Calculated properties

Q: What does r2SCAN + a Boltzmann size-effect model give for YPd in Cmcm ((001) top surface, current along [100], single crystal with fully diffuse surfaces) (remark: not checked against measurements; its bulk resistivity comes from a calculation that missed its lab check)?
A: The ρ(295 K) of a square wire, w = h = 5 nm is 29.2 μΩ·cm, the ρ(295 K) of a square wire, w = h = 10 nm is 22.1 μΩ·cm and the ρ(295 K) of a square wire, w = h = 20 nm is 18.5 μΩ·cm.

Task: estimate the LAK + defect scattering theory result for an Al-on-Cu antisite in Cu<sub>3</sub>Al in Pmmn, no. 59 (the 4e Cu site, with the a axis shorter than b) (remark: not checked against measurements).
Answer: Δρ<sub>0</sub>,avg/c in the dilute limit 2.48 μΩ cm per at.%

Task: estimate the ωB97M-V/SMD//B3LYP-D4 with no outer waters result for aqueous [VOCl2(OH)(H2O)]⁻ (distorted trigonal bipyramidal, doublet).
Answer: IAO charge on V 1.27 e, average Cl ligand charge (IAO) -0.63 e, net IAO charge on the coordinated water molecule 0.15 e, IAO charge on the hydroxide ligand -0.54 e, intrinsic atomic orbital (IAO) partial charge of the oxo ligand -0.62 e and highest IAO charge on any H atom 0.435 e

Q: What does LAK on r2SCAN geometries give for an O atom (bonded to 4 Zn; 3.98 Å from the defect) at an O vacancy holding two H (charge +2; as one H on metal and a hydroxyl; the missing O was bonded to 3 In; nearest metals In at 2.1 Å, In at 2.2 Å, In at 2.9 Å, Zn at 3.5 Å and In at 3.6 Å) in amorphous In-Zn oxide (In:Zn = 1:5) (remark: such values missed their lab check; a learned potential made the glass)?
A: The NQCC C_Q for ¹⁷O is -1.87 MHz.

Q: What does DD-RSH-CAM give for Pt incorporated on the Si sublattice in 4H-SiC (on the 2b site with 4 C neighbours at a mean 1.89 Å) (remark: spin-orbit coupling matters here, and is left out; less sure for a partly filled d or f shell)?
A: The (1−/2−) double acceptor level above the valence band is 2.82 eV and the (1−/2−) double acceptor level below the conduction band is 0.52 eV.

Task: estimate the transition-state theory on r2SCAN+rVV10 (no better than guessing on published processes) result for the initial uptake of MoCl5 after the inhibitor butanal (100 Pa; a layer with a one-molecule gap in each cell wherever it stays) on bare Mo(110) vs. AlN(0001) with θ(NH<sub>2</sub>) = 0.75 and θ(NH<sub>3</sub>) = 0.25 per top Al atom (precursor at 10 Pa) (remark: this method missed its lab check on sticking probabilities; first steps on ideal surfaces, not a film's selectivity; this approach missed its lab check on selectivity; uptake on AlN is rough; uptake on Mo(110) is rough).
Answer: log10 of the ratio of the uptake rate on Mo(110) to that on AlN at 250 °C 3.2 and log10 of the ratio of the uptake rate on Mo(110) to that on AlN at 400 °C 3.6

Task: estimate the harmonic transition-state theory on r2SCAN+rVV10//rev-vdW-DF2 result for the RhSi(011) surface reaction cyclo[CH(SiCl)CHCHCHCH]* → cyclo[CH(Si)CHCHCHCH]* + Cl* (MnP-type phase, silicon termination, unit cell with b < a < c) (remark: the same calculation in rev-vdW-DF2 missed its lab check on barriers).
Answer: log₁₀ of the forward rate constant k<sub>f</sub> (s⁻¹) at 200 °C 9.4, log₁₀ of the forward rate constant k<sub>f</sub> (s⁻¹) at 300 °C 10.0, log₁₀ of the forward rate constant k<sub>f</sub> (s⁻¹) at 400 °C 10.4 and log10 of the reverse rate constant in s⁻¹ at 300 °C, per site at unit coverages 11.7

Q: What does LDA on PBEsol geometries give for randomly located ruthenium vacancy defects (V_Ru) in RuAl in Pm-3m, no. 221 (11.8 per 100 lattice sites, or 24% of the Ru sites)?
A: The density of states at the Fermi level is 0.67 states/(eV atom).

Task: estimate the optB88-vdW//r2SCAN+rVV10 result for the reaction MoCl5 → MoCl4* + Cl* at a full inhibitor layer of phenol (bound by phenol + OH* → C6H5O* + H2O; 3.6 per nm²), less one molecule per cell, on amorphous Al<sub>2</sub>O<sub>3</sub> with 7.2 OH per 100 Å² of surface (1.11 nm² cell) (remark: not checked against measurements; one patch of a glass that a learned potential made; the slab has a lower form).
Answer: reaction energy from the separated reactants to the adsorbed products -0.57 eV

Task: estimate the transition-state theory on rev-vdW-DF2//r2SCAN+rVV10 result for the reaction [C4H7O2]* + HfCl4 → Cl* + [C4H7O2]HfCl3 at a full inhibitor layer of butanoic acid (bound by nPrCOOH + NH2* → C4H7O2* + NH3; 4.3 per nm²), less one molecule per cell, on NH<sub>2</sub>/NH-terminated amorphous Si<sub>3</sub>N<sub>4</sub> (4.3 NH<sub>2</sub>/nm², 4.3 NH/nm²) (1.16 nm² cell, gas at 10 Pa) (remark: not checked against measurements; an unconfirmed saddle; its edge-sharing tetrahedra may be unusually reactive; one patch of a glass that a learned potential made; the slab has a lower form; with estimated vibrations).
Answer: log10 of the net rate per site in s⁻¹ at 150 °C, ignoring competing reactions -8.8, log10 of the net rate per site in s⁻¹ at 250 °C, ignoring competing reactions -6.3 and log10 of the net rate per site in s⁻¹ at 350 °C, ignoring competing reactions -5.4

Task: estimate the optB88-vdW//rev-vdW-DF2 result for the reaction chain-C6* → CCCC* + C2* on Si-terminated C54-TiSi2(111) (chain-C6: a chain of bare carbon atoms) (remark: the same calculation in rev-vdW-DF2 missed its lab check; the surface itself rearranges).
Answer: forward barrier E<sub>a</sub>,fwd, referenced to the adsorbed reactant 0.88 eV

Task: estimate the scalar-relativistic r2SCAN result for an isolated neutral Ar–Zn atom pair (lowest electronic state found).
Answer: energy of the second-lowest electron configuration found relative to the lowest at r = 0.35 Å 0.68 eV, energy of the second-lowest electron configuration found relative to the lowest at r = 0.4 Å 0.30 eV and energy of the second-lowest electron configuration found relative to the lowest at r = 0.6 Å 0.54 eV

Q: What does HSE06 on r2SCAN geometries give for a Zn atom (neighbours O at 1.88, 1.91 and 1.96 Å; H at 1.57 Å; nearest metal Ga at 2.86 Å; 1.57 Å from the defect) at interstitial H (charge 0; as H on metal; nearest metals Zn at 1.6 Å, Ga at 3.5 Å, Ga at 4.1 Å, Ga at 4.2 Å and In at 4.4 Å) in amorphous InGaZnO4 of low density (4.75 g/cm³) (remark: a learned potential made the glass; this form is never the stable one in HSE06)?
A: The atomic s spin population ρ<sub>s</sub> in the PAW sphere is -0.014 electrons, the p contribution to the atom's net spin in its projector augmented-wave (PAW) sphere is 0.031 electrons and the d spin density integrated over the atom's PAW sphere is 0.136 electrons.

Q: What does rev-vdW-DF2//r2SCAN+rVV10 give for the reaction 1/2 I2(g) → I(surface) on initially bare NiSi(010), in the setting Pnma, whose b is the shortest axis, after adsorbing 3.5 I per nm² (1.13 nm² cell) (remark: not checked against measurements; a rebuilt layer, which a real surface needn't reach; the starting surface has a lower form)?
A: The coverage-averaged reaction energy, 0 → this coverage is -1.54 eV and the average ΔE of reaction over the coverage range from 0.9 per nm² to the present coverage is -1.52 eV.

Q: What does PBEsol on rescaled r2SCAN geometries give for the C_i–C_i defect pair in Ru in P6<sub>3</sub>/mmc, no. 194 (96-site supercell, 2.45 Å apart, sharing 3 host neighbours, each C beside 6 Ru) (remark: not checked against measurements; may not be converged with the cell's size)?
A: The pair binding energy (positive when binding is favorable) is -0.475 eV.

Task: estimate the r²SCAN result for an O atom (bonded to 4 Zn; 3.58 Å from the defect) at interstitial H (charge -1; as a hydroxyl; nearest metals Ga at 2.4 Å, Zn at 2.5 Å, Zn at 2.5 Å, Zn at 2.6 Å and Zn at 3.0 Å) in amorphous Ga-Zn oxide (Ga:Zn = 1:5) (remark: not checked against measurements; a learned potential made the glass; it may ionize in a larger cell; metals trap two of the electrons, and in HSE06 such forms are almost never as stable as charge +1; includes a lasting rearrangement of the glass; without the cell's charged background, about 0.2 eV higher per unit of positive charge; with the core hole its sign may differ).
Answer: initial-state O 1s core-level shift (CLS) from the mean O binding energy in the defect-free film -0.26 eV and defect-induced initial-state shift in the O 1s binding energy of the same atom -0.10 eV

Task: estimate the harmonic transition-state theory on rev-vdW-DF2 result for the loss of one H atom from adsorbed HCOOH to the Mo(110) surface, leaving HCOO* and H*, at a fluorine precoverage of 7.1 atoms per nm² (1.12 nm² cell) (remark: this method missed its lab check on clean surfaces' barriers; the layer rearranges into a higher form than its reference, and a lower one may exist; any barrier to entering the layer is left out; further bonds break past the saddle).
Answer: log10 of the reactive uptake coefficient at 300 °C, excluding site blocking by the layer 0.0

Task: estimate the r2SCAN + SOC + Boltzmann transport result for rock-salt ZrN in Fm-3m (remark: the same calculation in r2SCAN missed its lab check; the phonons aren't converged).
Answer: phonon contribution to the electrical resistivity at 295 K 14.3 μΩ·cm, phonon contribution to the electrical resistivity at 373 K 19.2 μΩ·cm and phonon contribution to the electrical resistivity at 673 K 37.0 μΩ·cm

Task: estimate the transition-state theory with Eckart tunneling on PW6B95-D3(BJ)//ωB97X-D3(BJ) (ωB97X-V for some structures) result for the gas-phase addition reaction of WOF4 with H2O giving W(OH)2F4 (remark: not checked against measurements; may be far slower at low pressure).
Answer: log10 of the high-pressure-limit rate constant (cm³ molecule⁻¹ s⁻¹) at 100 °C -22.4, log10 of the high-pressure-limit rate constant (cm³ molecule⁻¹ s⁻¹) at 200 °C -20.6, log10 of the high-pressure-limit rate constant (cm³ molecule⁻¹ s⁻¹) at 300 °C -19.3 and log10 of the high-pressure-limit rate constant (cm³ molecule⁻¹ s⁻¹) at 400 °C -18.3

Q: What does r2SCAN ΔSCF on r2SCAN+rVV10 geometries give for a Hf atom (bonded to 4 F, and to 2 O of the surface) of intact adsorbed HfF4 on α-cristobalite SiO<sub>2</sub>(101) with 4.9 Q³ silanols/nm² (coverage 0.61 per nm²) (remark: not checked against measurements; less sure for a transition metal in a compound)?
A: The XPS chemical shift of Hf 4f7/2 vs. Hf bonded to 4 F in HfF<sub>4</sub>(g) is -1.57 eV, the initial-state contribution to the Hf 4f7/2 core-level shift relative to Hf bonded to 4 F in gas-phase HfF<sub>4</sub> is -0.51 eV and the screening contribution to the Hf 4f7/2 binding energy shift with respect to Hf bound to 4 F atoms in gaseous HfF<sub>4</sub> is -1.06 eV.

Task: estimate the transition-state theory with Eckart tunneling on PBE0-D3(BJ)//ωB97X-D3(BJ) result for the gas-phase reaction HfI4 + Si(NH2)(OSiH3)3 → Hf(NH2)I3 + SiI(OSiH3)3 (second reactant: a molecular model of an amino group on oxide; surface modeled: silicon oxynitride) (remark: not checked against measurements; the pair has a much lower bound form, so the molecule may stay on the site instead; another of the model's groups binds in the highest saddle, which may lie too low).
Answer: log10 of the high-pressure-limit rate constant (cm³ molecule⁻¹ s⁻¹) at 100 °C -20.8, log10 of the high-pressure-limit rate constant (cm³ molecule⁻¹ s⁻¹) at 200 °C -20.2, log10 of the high-pressure-limit rate constant (cm³ molecule⁻¹ s⁻¹) at 300 °C -19.7 and log10 of the high-pressure-limit rate constant (cm³ molecule⁻¹ s⁻¹) at 400 °C -19.4

Task: estimate the rev-vdW-DF2 result for gaseous Ga2(C7H8NO)2(Me)4 (C7H8NO has SMILES CC([O-])c1ccccn1) (from the crystal with space group P2/c, 2 formula units per primitive cell).
Answer: permanent dipole moment 1.69 D, mean bond length ⟨d(Ga–N)⟩ 2.300 angstrom, mean bond length ⟨d(Ga–O)⟩ 2.045 angstrom and mean bond length ⟨d(Ga–C)⟩ 1.982 angstrom

Q: What does ωB97M-V/SMD//B3LYP-D4 with 12 explicit outer waters give for the acid dissociation [RuO(OH)<sub>4</sub>] ⇌ [RuO<sub>3</sub>(OH)(H<sub>2</sub>O)]⁻ + H⁺ in water (remark: this method missed its lab check; the method's mean absolute error on like measurements is 1.6 log units; a structure keeps a stray imaginary mode)?
A: The pK_a at 25 °C is 4.6 and the Δ<sub>r</sub>G⦵(25 °C) is 26.1 kJ mol⁻¹.

Task: estimate the r2SCAN on r2SCAN+rVV10 geometries result for a free-standing (110) film of 5 cation layers cut from polar orthorhombic (Pmn21) HfO2 (indexed on a 3.4 × 5.1 × 3.8 Å cell, with 2 H2O taken up on each face per 47 Å² cell) (remark: not checked against measurements; sensitive to the arrangement of H).
Answer: size of the vacuum-level shift from one face to the other 0.03 eV